[r2SCAN + SOC] PdC8O2N2H10I2 [P-1]: valence spin splitting = 0.00 meV, valence spin splitting coefficient α = 0.00 eV Å, conduction spin splitting = 0.00 meV, conduction spin splitting coefficient α = 0.00 eV Å
[r2SCAN] AgLaSn [No. 62]: interband ε2 (3 eV) = 11, interband ε2 (5 eV) = 7.5
[r2SCAN+U shifted to the HSE06 gap] GdMoO6Sr2 [No. 14]: calculated onset above band gap = 0.50 eV, onset of direct absorption at 10 per μm = 3.35 eV, direct absorption at 589 nm = 1.3 per μm, efficiency of an ideal solar cell 0.5 μm thick by direct absorption = 12.3 %
[r2SCAN shifted to the HSE06 gap] DyO8PmV2 [No. 119] (remark: 4f levels left out): onset of direct absorption at 1 per μm = 4.81 eV, calculated onset above band gap = 0.31 eV, onset of direct absorption at 10 per μm = 5.23 eV, direct absorption at 589 nm = 0.00 per μm, efficiency of an ideal solar cell 0.5 μm thick by direct absorption = 0.0 %
[r2SCAN + SOC] Sc3SBr4Cl3 [P3m1]: r2SCAN gap with the coupling = 2.84 eV
[HSE06] BaTi6O12 [C2/m]: calculated band gap = 1.18 eV
[HSE06] BiGeO6Ti [No. 163]: calculated band gap = 0.00 eV
[r2SCAN + SOC] calcium metaniobate (CaNb2O6) [No. 12]: valence spin splitting = 0.00 meV, valence spin splitting coefficient α = 0.00 eV Å, conduction spin splitting = 0.00 meV, conduction spin splitting coefficient α = 0.00 eV Å
[r2SCAN] Ti3MoC4 [R-3m]: interband ε2 (0.5 eV) = 23, interband ε2 (0.75 eV) = 66, interband ε2 (1 eV) = 41, interband ε2 (1.25 eV) = 20, interband ε2 (1.5 eV) = 16, interband ε2 (2 eV) = 14
[r2SCAN] YbNiGa2 [Cmcm]: nearest neighbours (Ni–Ga) = 2.45 Å, nearest neighbours (Yb–Ni) = 2.80 Å
[r2SCAN] ordered Mg0.5Zn0.5SiO3 [No. 15]: volume = 10.9 Å³ per atom
[r2SCAN] Mg2PdPt5 [No. 55]: plasma frequency = 5.04 eV, rms Fermi velocity = 3.71 ×10⁵ m/s, resistivity times mean free path = 8.15 ×10⁻¹⁶ Ω m², lowest plasma frequency = 4.73 eV, highest plasma frequency = 5.21 eV, resistivity times mean free path along best axis = 7.73 ×10⁻¹⁶ Ω m²